Computed values

formula & space group & system & functional & remark & result \\
\hline
AlBiO3 & #8 & - & SevenNet-0 (machine-learned potential) & - & highest Γ-point phonon frequency of the simulation cell 741.7 cm^-1 \\
ordered Mg0.5Zn0.5Sr & #225 & on the lattice of MgLa2Zn & optB86b-vdW & - & theoretical band-gap energy 0.0 eV \\
InAu2PdSb & #156 & - & DFT (PBEsol) & - & crystal density 11.93 g/cc; mean nearest-neighbour distance 2.743 angstrom; a 4.329 angstrom; unit-cell edge length c 6.320 angstrom; ⟨dNN⟩ (Au site, 11-fold coordination) 3.059 angstrom \\
InPdPtSc & #216 & - & r2SCAN meta-GGA & - & a 6.535 angstrom; crystal density 10.98 g/cc; mean nearest-neighbour distance 2.830 angstrom \\
PtAu5 & Cmmm & - & HISS & - & lowest optical-branch frequency at the BZ center (negative for an imaginary mode) 70.08 cm^-1 \\
ordered AlP0.875As0.125 & #216 & - & PET-MAD-S 1.6+D3(BJ) (machine-learned potential) & - & lowest optical-branch frequency at the BZ center (negative for an imaginary mode) 91.45 cm^-1; mean κ_lat (T = 300 K) 64.58 W m-1 K-1; mean phonon thermal conductivity κph at room temperature, excluding phonon-isotope scattering 64.58 W m-1 K-1 \\
RuHf2 & #164 & - & HSE06 hybrid DFT & without LO-TO splitting & top zone-centre optical mode 185 cm^-1 \\
BiScCa2O6 & #148 & - & HSE06 hybrid DFT & - & B0 134 GPa \\
Sn2CuIn & P4/mmm & - & r2SCAN-L & doubtful: it includes the strain energy of another functional's geometry & heat of formation 0.3 eV per atom \\
ordered Sn2.5Ge0.5Si2C & #8 & - & HSE06 hybrid DFT & - & volume per atom 22 A^3/atom \\
SnTiTe4 & P2/m & - & rVV10 & - & volume per atom 31 A^3/atom \\
NiCu4Al5 & P4/mmm & - & MS-PBEl & doubtful: it includes the strain energy of another functional's geometry & heat of formation -0.3 eV per atom \\
AuPd4 & #12 & - & PET-OMat-S (machine-learned potential) & - & volume per atom 16 A^3/atom \\
ordered Hf0.5Zr0.5Br4 & #3 & - & HSE06+D3 & - & theoretical band-gap energy 4.1 eV \\
Ga3BN2P2 & #115 & - & vdW-DF-cx & - & directionally averaged hole effective mass (harmonic mean) 0.255 m_e \\
ordered BiTe0.5S1.5 & #1 & - & DFT (PBEsol) & - & ΘD (elastic) 123.4 K \\